Computed values

When BaSrFe$_2$S$_6$ (space group Fm-3m) is calculated with DFT (PBEsol), the incompressibility is 74 GPa.

When Mg$_2$Ge$_2$PSb$_3$ (space group C2) is calculated with PET-OMAD-S (machine-learned potential), the incompressibility is 46 GPa.

We ran PBE0 on K$_2$SeCl$_4$ (space group I4/mmm) and found that its incompressibility is 12 GPa.

We ran PET-OMat-S (machine-learned potential) on Ag$_2$Rh$_3$Zn (space group P4/mmm) and found that its incompressibility is 147 GPa.

When Ca$_4$Sn$_2$Te$_3$Se$_3$ (space group C2/m) is calculated with PET-OMat-S (machine-learned potential), the incompressibility is 41 GPa.

When Bi$_2$TaNbO$_8$ (space group P2) is calculated with DFT (PBEsol), the incompressibility is 130 GPa.

We ran DFT (PBEsol) on Cs$_2$NaAuO (space group P4/mmm) and found that its incompressibility is 20 GPa.

We ran DFT (PBEsol) on Sr$_3$CaAu$_4$As$_4$ (space group C2/m) and found that its incompressibility is 65 GPa.

We ran DFT (PBEsol) on TaAlB4 (space group P6/mmm) and found that its incompressibility is 230 GPa.

We ran DFT (PBEsol) on Sr$_3$SeO$_6$ (space group R-3) and found that its incompressibility is 112 GPa.

When Zn3CdSSe2Te (space group Pm) is calculated with PET-OMat-S+D3(BJ) (machine-learned potential), the incompressibility is 55 GPa.

We ran DFT (PBEsol) on Ca2EuZn2Ga (space group I4/mmm) and found that its incompressibility is 40 GPa.

When CaYCuAl (space group F-43m) is calculated with HSEsol, the incompressibility is 55 GPa.

We ran DFT (PBEsol) on Cd$_2$Mg$_2$STe$_2$Se (space group Amm2) and found that its incompressibility is 45 GPa.

When WMo$_2$C$_3$ (space group Amm2) is calculated with DFT (PBEsol), the incompressibility is 385 GPa.

We ran DFT (PBEsol) on MgY$_2$Ag (space group Fm-3m) and found that its incompressibility is 57 GPa.

We ran DFT (LDA) on CsTl2InCl6 (space group R3) and found that its incompressibility is 14 GPa.

We ran MACE-MPA-0+D3(BJ) (machine-learned potential) on Hf$_2$ZrS$_4$Se$_2$ (space group Cm) and found that its incompressibility is 39 GPa.

When MnSiAl (space group P42/mmc) is calculated with SevenNet-l3i5 (machine-learned potential), the incompressibility is 154 GPa.

When MgZnSi$_2$Sb$_2$P$_2$ (space group C2) is calculated with PET-OMAD-S (machine-learned potential), the incompressibility is 61 GPa.

When SrZrAu$_2$ (space group P4/mmm) is calculated with DFT (PBEsol), the incompressibility is 80 GPa.

We ran PET-MAD-S 1.6 (machine-learned potential) on Y$_3$AuAl$_3$Ge$_2$ (space group P-62m) and found that its incompressibility is 84 GPa.

When La$_4$Zn$_4$As$_3$P (space group Imm2) is calculated with PET-OMat-S (machine-learned potential), the incompressibility is 70 GPa.

We ran PET-MAD-S 1.6 (machine-learned potential) on Ti$_6$PdCd (space group Pm-3) and found that its incompressibility is 114 GPa.